DFT results

Task: estimate the r²SCAN result for Fe₂Ru₃Ge in R3̄m, #166.
Answer: formation energy 0.11 eV/atom

Task: estimate the r2SCANh result for TaNb₂N₅ in Cmc2₁, #36.
Answer: magnetic moment 0.00 μB/atom

Task: estimate the HSE06 result for CsAgCuF₆ in C2/c, #15.
Answer: mean altermagnetic splitting in HSE06 0.035 eV

Task: estimate the r2SCAN+rVV10 result for Ag₄CoS₃ in P2₁/c, #14.
Answer: volume 17.9 Å³/atom

Q: What does r²SCAN give for CoIr2Be in P4/mmm?
A: The formation energy is -0.24 eV/atom.

Q: What does r2SCAN+rVV10 give for a (0 0 1)-oriented surface of CsRb₂TlAt₄ in P4/mmm, #123?
A: The surface energy is 0.25 J/m2.

Task: estimate the r2SCAN+rVV10 result for ordered GaSe₀.₇₅S₀.₂₅ in P3m1, #156.
Answer: shear modulus 21 GPa and Young's modulus 51 GPa

Q: What does r²SCAN give for Fe₂PdAl₃ in Pmmm, #47?
A: The largest atomic moment is 2.15 μB, the magnetisation is 0.00 T, the size of the spin polarisation at Fermi level is 0.00 % and the lead of parallel spins over the best other order is -36 meV per magnetic atom.